1. InAlPAs(100) [Pmn21], thickness t = 4.1 Å: DFT (PBEsol) computed lowest direct band-gap energy E_dir 1.790 eV
2. SrO2(100) [Cmcm], thickness t = 5.2 Å: r2SCAN+D3(BJ) computed lowest direct band-gap energy E_dir 3.027 eV
3. Zn2SeTe [I-42d], (110) surface, 18.6 Å film: N12-SX computed lowest direct band-gap energy E_dir 2.492 eV [experiment: bulk ZnSe0.5Te0.5 (alloy, F-43m): band gap = 2.3 eV]
4. At2Br [C2], sheet, 2 layers: rVV10 computed lowest direct band-gap energy E_dir 0.765 eV
5. Zr2TiO6(100) [P42/mnm], thickness t = 9.5 Å: HISS+SOC computed lowest direct band-gap energy E_dir 5.491 eV
6. AlSb(100) [P42/mnm], thickness t = 11.2 Å: hybrid DFT (HSE06) computed lowest direct band-gap energy E_dir 0.753 eV [experiment: bulk AlSb (F-43m): smallest direct gap = 2.27 eV (300 K)]
7. K2AuAgO4(010) [Amm2], thickness t = 4.3 Å: HSEsol computed lowest direct band-gap energy E_dir 3.059 eV
8. HfTe, (11-20)-oriented film, about 7 Å thick, with selenium in place of the outermost tellurium: optB86b-vdW (remark: doubtful: the gap is so narrow that the bands may be crossed or inverted) computed lowest direct band-gap energy E_dir 0.264 eV
9. Rb2K2OBr2(001) [I4/mmm], thickness t = 8.6 Å: hybrid DFT (HSE06) computed lowest direct band-gap energy E_dir 2.307 eV
10. CdSiPAs(010) [Cc], thickness t = 12.2 Å: hybrid DFT (HSE06) computed lowest direct band-gap energy E_dir 1.706 eV
11. InGaAl2O6(100) [C2/c], thickness t = 8.0 Å: rMS-RPBEl computed lowest direct band-gap energy E_dir 2.546 eV
12. BaSrW2O8 [I-4m2]: HISS+SOC computed lowest direct band-gap energy E_dir 7.007 eV
13. CdSnZnO3(010) [P21/m], thickness t = 4.4 Å: r2SCAN+D3(BJ) (remark: doubtful) computed lowest direct band-gap energy E_dir 1.742 eV
14. Cs2OsO2Cl4(100) [I4/mmm], thickness t = 14.4 Å: hybrid DFT (HSE06) computed lowest direct band-gap energy E_dir 3.192 eV
15. UO2F2 [R-3m], two-dimensional structure, layer count 2: HISS computed lowest direct band-gap energy E_dir 6.467 eV, hole eff. mass (directional harmonic avg.) 5.199 mₑ
16. Hf2FePtSb2 [I-42d]: vdW-DF-cx computed lowest direct band-gap energy E_dir 1.250 eV